| formula | space group | case | method | remark | result |
|---|---|---|---|---|---|
| orthorhombic TiSi2 (titanium disilicide) | Fddd | unsupported (010) film with a thickness of 1.24 nm, made, with a the shortest axis and c the longest, 18 atomic layers, both faces Si-terminated and cut 0.72 Å above the next Ti layer, with 4.9 N atoms/nm² adsorbed in an ordered layer on the top face | PBEsol on rescaled r²SCAN geometries | partly reconstructed from the ideal cut | density of states at the Fermi level (per atom of the conductor) 0.383 states/(eV atom) |
| C-type scandia | - | Si_O defect | G0W0 from r²SCAN + r²SCAN relaxation energies | a charge may not be stable; the host's gap may be too narrow; not converged with the cell's size; not checked against measurements | transition level above valence band (0/-1) 5.11 eV; transition level above valence band (-1/-2) 5.21 eV |
| aminated monoclinic HfO2(001), with 3.8 bridging NH2 and 3.8 bridging OH per nm², then modified (added HCl: 5.7 per nm²) | - | recoil ejection of NH4 from the surface, kick along the outward normal to the group NH4 as a whole, which has no covalent bonds to the surface and whose N lies 0.54 Å below the highest atom, 1.06 nm² cell at 0 K | r2SCAN | on a coarse k-mesh that may miss the band edges | computed band gap of the slab (before the kick) 3.61 eV |
| amorphous Ga-Zn oxide (Ga:Zn = 1:1) | - | O atom (bonded to 2 Ga and 1 Zn at 1.86 to 1.93 Å), defect-free, quenched sample 7 | HSE06 on r²SCAN geometries | such values missed their lab check; a learned potential made the glass | quadrupole coupling C_Q of ¹⁷O 5.07 MHz |
| HfZrO4 | Pc | N on O's site, on the O site with 2 Hf + 2 Zr neighbours at a mean 2.19 Å, net spin 1 μB at charge 0 and 0 μB at charge -1, in a metastable form at charge 0 | DD-r²SCAN | one charge is never the lowest (negative U); such values missed their lab check | relaxation energy (charge 0, from the geometry of charge -1) 1.19 eV; Huang Rhys factor (charge 0, from the geometry of charge -1) 34; effective phonon energy (charge 0, along the 0/-1 configuration coordinate) 29 meV; relaxation energy (charge -1, from the geometry of charge 0) 1.31 eV; Huang Rhys factor (charge -1, from the geometry of charge 0) 35; effective phonon energy (charge -1, along the 0/-1 configuration coordinate) 32 meV |
| diamond cubic silicon | Fd-3m | Au_Si–Sn_Si, net spin 2 μB at charge +1 and 1 μB at charge 0 | HISS | the spin is unsure; such values missed their lab check | emission width at 0 K (hole capture at charge 0) 0.12 eV |
| interfacial N dangling bond backed by three Ga, with F added, in Al2SiO5/GaN(0001) | - | 1.2 Å into the GaN from interface 2, the N face, (000-1), of GaN against Al2SiO5 | r2SCAN | one site in one model; the site was built around H, so may be tight; a lower structure may be missing; the passivant doesn't stay bonded at the defect; the defect moves or rebonds away from this site; its depth differs with its charge; not checked against measurements | binding energy (positive if bound) relative to a free F atom (charge -1 before and after) 3.77 eV; binding energy (positive if bound) relative to a free F atom (Fermi level at mid-gap of GaN) 3.77 eV; binding energy (positive if bound) relative to a free F atom (Fermi level at the CBM of GaN) 4.48 eV |
| bare NiSi(010), in the setting Pnma, whose b is the shortest axis | - | N atom (bonded to 2 C and Ta, and to Ni of the surface) of intact adsorbed Ta(NtBu)(NEt2)3, coverage 0.44 per nm² | PBEsol ΔSCF on r²SCAN+rVV10 geometries | not checked against measurements; the thin slab distorts; the surface is metastable, as it has a lower form | core-level N 1s binding-energy shift (relative to N bonded to 2 C and Ta in gaseous Ta(NtBu)(NEt2)3, after adding the adsorbate-free surface's work function) 0.41 eV |
| antipolar Pbca HfO2 (001) slab in vacuum (6 cation layers) | - | indexed on a 10.0 × 5.2 × 5.0 Å cell, bare, doped with 1 Si for Hf per 52 Å² cell, dopants in the second cation layer | r²SCAN+rVV10 | not checked against measurements; includes a lasting rearrangement of the host; the k-mesh can miss a band edge | ionisation energy (face near the dopants) 6.75 eV; ionisation energy (far face) 7.09 eV; electron affinity (face near the dopants) 2.71 eV; electron affinity (far face) 3.05 eV; computed band gap (counting any surface states) 4.04 eV |
| Si0.5Ge0.5(100)-(2×1), with one F on each dimer atom | - | etch step (*Ge)(*Si)GeF2 + F2(g) → (*Ge)GeF3 + *SiF (F2 breaking the Ge-Si back bond; once the site has reacted with 1 F2), at the Ge that starts bonded to F at 1.72, F at 1.78, Si at 2.40 and Ge at 2.43 Å, whose 2.40 Å bond breaks, 1.22 nm² cell | r²SCAN+rVV10 | a ligand bridges two atoms, which the equation doesn't show; one random arrangement of the alloy; other bonds change too | zero-point correction to the reaction energy (from the separated reactants to the product) 0.05 eV |
| zinc blende ZnSe | - | N_Se–V_Se, charge -1, Cs symmetry, local vibrational mode: the highest of 4, mainly a stretch of Zn-N | RPBE at r²SCAN's lattice | the structure may be metastable in r2SCAN | harmonic wavenumber (64-site cell, one k-point) 580 cm-1 |
| the reaction Si2H6* → SiH3SiH2* + H* on Si-terminated Mo3Si(110) precovered with 8.9 Si per nm² | - | 1.35 nm² cell | optB88-vdW//rev-vdW-DF2 | not checked against measurements | reaction energy (each species adsorbed separately) -0.85 eV |
| B migration at Mo(111) (toward the bulk) | - | 1.9 B atoms/nm², from its most stable site on the surface to that up to 2.15 Å deep | r²SCAN+rVV10 + harmonic transition-state theory on rescaled rev-vdW-DF2 geometries and vibrations | not checked against measurements; a whole plane shifted sideways, so it may depend on the slab's size | log10 of the rate constant in s⁻¹ (200 °C) -16.4; log10 of the rate constant in s⁻¹ (300 °C) -11.5; log10 of the rate constant in s⁻¹ (400 °C) -8.0 |
| amorphous In-Ga-Zn oxide (In:Ga:Zn = 1:1:4) | - | O atom (bonded to 1 Ga and 2 Zn; to 1 Ga and 3 Zn without the defect; 2.70 Å from the defect) at an O vacancy holding one H (charge +1; as H on metal; the missing O was bonded to 2 Ga and 2 Zn; nearest metals Ga at 1.8 Å, Ga at 1.9 Å, Zn at 2.5 Å, Zn at 2.7 Å and Zn at 3.3 Å) | LAK on r²SCAN geometries | such values missed their lab check; a learned potential made the glass; includes a lasting rearrangement of the glass | quadrupole coupling C_Q of ¹⁷O 4.30 MHz |
| amorphous In-Ga oxide (In:Ga = 1:1) | - | In atom (with a share of the trapped electrons; neighbours O at 2.09, 2.14 and 2.15 Å; nearest metal Ga at 2.60 Å; 1.66 Å from the defect) at an O vacancy with one H 2.1 Å away (charge -1; as H on metal; the missing O was bonded to 3 Ga; the metals nearest to the vacant site are Ga at 1.7 Å, In at 1.7 Å, Ga at 2.7 Å, Ga at 3.3 Å and Ga at 3.4 Å) | r2SCAN | a learned potential made the glass; metals trap two of the electrons, and in HSE06 such forms are almost never as stable as charge +1; includes a lasting rearrangement of the glass | gain of s electrons in the atom's sphere (relative to the same atom without the defect) 0.11 |
| WCl5 adsorbate on the clean (111) surface of nickel | - | coverage 1.20 per nm², intact | vdW-DF2 | the same calculation in r2SCAN+rVV10 missed its lab check | adsorption energy (negative if bound) -1.91 eV |
| SiO2 model cluster Si(OH)2F-OSiH3 at the second intermediate of its silicon–oxygen bond cleavage by H3PO4 in aqueous medium | - | no further explicit waters, etchant at 1 mol/L, associative path; at this point: adduct | B3LYP-D4/C-PCM | - | Si-O distance (bond to the leaving group) 2.044 Å |
| amorphous ternary oxide containing gallium and zinc in a mole ratio of 1 to 5 | - | O atom (bonded to 2 Ga and 1 Zn; 3.10 Å from the defect) at interstitial H (charge -1; as H on metal; nearest metals Zn at 1.6 Å, Zn at 1.8 Å, Zn at 3.1 Å, Zn at 3.2 Å and Ga at 3.3 Å) | r2SCAN | not checked against measurements; a learned potential made the glass; usually not the lowest form at this charge; without the cell's charged background, about 0.2 eV higher per unit of positive charge; with the core hole its sign may differ | initial-state O 1s binding-energy shift (relative to its element's mean in the defect-free film) 0.20 eV; initial-state O 1s binding-energy shift (relative to the same atom without the defect) 0.07 eV |
| ScF3 (bulk) | Pm-3m | etch reaction ScF3(s) + Htfac(g) → ScF2(tfac)(g) + HF(g) (tfac = trifluoroacetylacetonate) | RPBE//r²SCAN+rVV10 | only r2SCAN+rVV10 has a lab check's verdict | overall reaction energy per atom removed 1.90 eV |
| the reaction AlH2(iPr-amd)* → AlH2* + iPr-amd* on Al-terminated NiAl(100) | - | iPr-amd: N,N'-diisopropylacetamidinate | rev-vdW-DF2 | this method missed its lab check; the barrier may be far too high, as the path may not begin at the reactant's lowest pose | activation barrier from the adsorbed reactant 0.60 eV; energy of the transition state relative to the gas-phase reactant -2.44 eV |
| Ta(110) with 3.3 F/nm² on the terrace | - | etch step *TaF3 + *F → TaF4(g) (the Ta is an adatom, and takes F from the terrace), 1.23 nm² cell | RPBE//r²SCAN+rVV10 | not checked against measurements; a lower path may exist; its electronic state is in doubt; the open-shell product is less sure | overall barrier (largest rise from any state to a later one, desorption included) 2.25 eV |
| C diffusion in fcc Au (bulk) | - | - | PBEsol | the same calculation in r2SCAN missed its lab check | migration barrier of the interstitial C 0.52 eV |
| Co_1 on Mg(0001) | - | - | transition-state theory on RPBE with r²SCAN+rVV10's prefactor | the same calculation in r2SCAN+rVV10 missed its lab check on barriers; only a scale, as the barrier is under 3 kT | rate per path of hopping in the easiest direction (25 °C) 4.7e+11 s⁻¹; rate per path of hopping in the easiest direction (100 °C) 6.4e+11 s⁻¹; rate per path of hopping in the easiest direction (250 °C) 9.3e+11 s⁻¹; rate per path of hopping in the easiest direction (400 °C) 1.1e+12 s⁻¹ |
| amorphous ternary oxide containing indium and zinc in a mole ratio of 1 to 2 | - | O atom (bonded to 2 In and 2 Zn at 2.02 to 2.33 Å), defect-free, quenched sample 3 | HSE06 on r²SCAN geometries | such values missed their lab check; a learned potential made the glass | quadrupole coupling C_Q of ¹⁷O 1.59 MHz |
| α-aluminum oxide | R-3c | Ga_Al–Mg_Al, charge +2, spin 3/2, about C1 symmetry, nucleus: O with 4 Al at 1.87 to 2.02 Å, 4.47 Å from the atom with the most spin | HSE06 | - | principal ¹⁷O hyperfine value (smallest in size) 0.97 MHz; principal ¹⁷O hyperfine value (middle in size) 1.07 MHz; principal ¹⁷O hyperfine value (largest in size) -21.3 MHz; core-polarization part of the isotropic ¹⁷O hyperfine coupling 6.15 MHz |
| first intermediate in the cleavage of the Zr–O bond of the ZrO2 cluster model Zr(OH)3-OZr(OH)3 by H3PO4 in aqueous solution | - | 1 further explicit water, etchant at 1 mol/L, a path on which the metal first binds the new group; at this point: with the bond whole and a new group other than water on the metal | ωB97M-V/SMD//B3LYP-D4 | - | Zr-O Wiberg bond order (bond to the leaving group) 0.81; intrinsic atomic orbital charge on the central Zr 1.71 e; intrinsic atomic orbital charge on the leaving O -0.82 e |
| SiHCl3(ads) → SiHCl2(ads) + Cl(ads) on Si-terminated NbSi2(10-12), CH3O-precovered at 3.9 nm⁻² | - | 1.53 nm² cell | RPBE//rev-vdW-DF2 | the path may rise further; only an estimate, as no saddle converged | energy of the transition state relative to the gas-phase reactant 0.96 eV |
| cubic SiC (silicon carbide) | F-43m | Mg substituting for Si at the Si-core Lomer edge dislocation, Burgers vector 1/2⟨110⟩, line along ⟨110⟩, glide plane (001), core structure: 5/7 ring, one defect per 12.3 Å of line | r2SCAN | this method missed its lab check in Si; the crystal between the cell's cores is strongly sheared | binding energy to the dislocation (positive if they attract, charge -1) 1.89 eV; binding energy to the dislocation (positive if they attract, charge 0) 1.97 eV; binding energy to the dislocation (positive if they attract, charge -2) 1.67 eV |
| γ-InSe:Cl (R3m) with 3.12% of Se replaced by Cl (5.3 × 10^20 cm^-3) | - | bulk layered crystal, periodic array of neutral dopants, site beside 3 In (in its layer's upper half, along z), at the undoped r2SCAN+rVV10 lattice, no spin-orbit coupling | HSE06 on r²SCAN+rVV10 geometries | not checked against measurements | shift of the valence band edge on doping (aligned at the host's cores) -0.061 eV; spectral weight kept by the valence band edge 97 %; share of the valence band edge on Cl 0.6 %; shift of the conduction band edge on doping (aligned at the host's cores) -0.107 eV; spectral weight kept by the conduction band edge 97 %; share of the conduction band edge on Cl 1.6 % |
| the reaction HCOOH* → COOH* + H* on Rh(211) precovered with 5.6 Cl per nm² | - | 1.07 nm² cell | harmonic transition-state theory on optB88-vdW//rev-vdW-DF2 | the same calculation in rev-vdW-DF2 missed its lab check on clean surfaces' barriers; the barrier may be too high, as the path starts above the reactants' lowest state | log10 of the forward rate constant in s⁻¹ (200 °C) 5.5; log10 of the forward rate constant in s⁻¹ (300 °C) 6.6; log10 of the forward rate constant in s⁻¹ (400 °C) 7.4 |
| fluorinated β-Ga2O3(010), with 11.6 F per nm² | - | ligand transfer F* + BCl3 → Cl* + BFCl2, which hands Cl to a top Ga atom (originally bonded to 3 F and 2 O), 1.37 nm² cell | ωB97M-V//r²SCAN+rVV10 | not checked against measurements; the ligand ends on another atom; the surface is metastable, as it has a lower form | reaction energy (from the most strongly bound state found to the separated products) 0.95 eV |
| wurtzite BeO | P63mc | Zn on Be's site next to a vacancy of Be, in the lowest form on its migration path | PBEsol | a rival form or path lies close; not checked against measurements | lowest principal value of the elastic dipole (positive if it expands the crystal) (charge -2, Fermi level at the valence band top) 7.3 eV; middle principal value of the elastic dipole (positive if it expands the crystal) (charge -2, Fermi level at the valence band top) 23.0 eV; highest principal value of the elastic dipole (positive if it expands the crystal) (charge -2, Fermi level at the valence band top) 23.7 eV |